According to r2SCAN, the (11-20) surface of scandium yttrium aluminum nitride ScYAlN3 (space group P3m1, trigonal) (9.5 Å film) has an electron affinity χ of 1.90 eV. At the r2SCAN level, the (11-20) surface of 2H-ScCuO2 (space group P63/mmc) (6.4 Å film) shows an electron affinity χ of 1.82 eV. At the HSE06@PBE level, the (11-20) surface of wurtzite GaAs (space group P63mc, hexagonal) (8.0 Å film) shows an electron affinity χ of 3.53 eV. Measurements on GaAs (F-43m) find an electron affinity of 4.05 eV. According to HSE06@PBE, the (11-20) surface of magnesium cadmium telluride MgCd2Te3 (space group P3m1, trigonal) (7.0 Å film) has an electron affinity χ of 3.47 eV. According to HSEsol, the (11-20) surface of CaTlScN2 (space group R3m) (6.8 Å film) has an electron affinity χ of 2.11 eV. According to PBE, a sheet of Ge2SSe (space group Pmc21) (3 layers) (remark: doubtful) has an electron affinity χ of 3.46 eV. At the PBE level, the (1 1 0) surface of cubic AlSb (8.7 Å film) shows an electron affinity χ of 3.96 eV. In the lab, the (110) surface of AlSb (F-43m) shows an electron affinity of 3.6 eV (single crystal, (110) face, 300 K). According to PBE, the (100) surface of NbVO5 (space group Pmn21) (7.4 Å film) has an electron affinity χ of 4.87 eV. According to LAK, a sheet of Al6Te3SeS2 (remark: doubtful) has an electron affinity χ of 3.35 eV. At the HSE06@PBE level, the (0 0 1) surface of rocksalt YN (7.4 Å film) shows an electron affinity χ of 2.40 eV. At the LDA level, a sheet of SnSSe (space group C2/m, monoclinic) (3 layers) shows an electron affinity χ of 5.56 eV. At the r2SCAN+D3(BJ) level, a sheet of aluminum gallium selenide Al3GaSe4 (remark: doubtful) shows an electron affinity χ of 3.60 eV. According to PBEsol, the (11-20) surface of ScZn2Te3H (space group P-6m2, hexagonal) (5.8 Å film) has an electron affinity χ of 4.52 eV. According to PBEsol, I substituting for Br in a sheet of AuBr (1 in 18) (remark: doubtful) has an electron affinity χ of 3.23 eV. At the HSEsol level, the (10-10) surface of Zn3SSe2 (space group P63mc, hexagonal) (3.4 Å film) shows an electron affinity χ of 3.11 eV. According to LDA, the (100) surface of PbGeSSe (space group Pmn21) (6.1 Å film) has an electron affinity χ of 4.40 eV. At the LDA level, the (010) surface of alpha-SnS (space group Pnma) (8.0 Å film) shows an electron affinity χ of 4.30 eV. In the lab, SnS (Pnma) shows an electron affinity of 3.65 eV (single crystal, 300 K, XPS and IPES). At the PBEsol+D3 level, neutral V_Se in a sheet of gallium selenide GaSe (36-atom cell) shows an electron affinity χ of 4.51 eV. At the rVV10 level, a sheet of GeBi2Te4 (space group R3m, rhombohedral) (1 layer) (remark: doubtful) shows an electron affinity χ of 5.13 eV. At the B3LYP level, the (1 0 0) surface of strontium zirconium titanium oxide Sr2ZrTiO6 (space group I4/m, tetragonal) (11.2 Å film) shows an electron affinity χ of 2.36 eV. At the PBEsol level, the (1 0 0) surface of cadmium zinc oxide CdZnO2 (space group Pmn21, orthorhombic) (6.8 Å film) shows an electron affinity χ of 4.99 eV. At the PBE+D3(BJ) level, the (0 1 0) surface of indium gallium antimonide InGa2Sb3 (space group Imm2, orthorhombic) (13.5 Å film) shows an electron affinity χ of 3.98 eV. At the PBEsol level, the (1 0 0) surface of trirutile-type MgTa2O6 (4.7 Å film) shows an electron affinity χ of 4.77 eV. According to r2SCAN, the (001) surface of GeSiO4 (space group P-421m) (16.7 Å film) has an electron affinity χ of 5.21 eV.